Computed values

r2SCAN+rVV10 predicts that chalcopyrite ZnGeAs2 (space group I-42d) has a total magnetic moment per atom of 0.00 μB per atom.